| compound | case | method | remark | log10 of the rate constant of the reaction from the adsorbed state in s⁻¹ (250 °C) |
|---|---|---|---|---|
| a-SiO2 slab with 4.1 surface OH per nm² | reaction [C11H19O2]* + Mo(CO)6 → [C11H19O2]Mo(CO)5* + CO at a full inhibitor layer of 2,2,6,6-tetramethyl-3,5-heptanedione (enol) (bound by Hthd + OH* → C11H19O2* + H2O; 1.4 per nm²), 10 Pa gas pressure, 1.45 nm² cell | transition-state theory on optB88-vdW//r²SCAN+rVV10 | not checked against measurements; an unconfirmed saddle; one patch of a glass that a learned potential made; the reference layer relaxed to a lower form; the slab has a lower form; with estimated vibrations | -7.5 |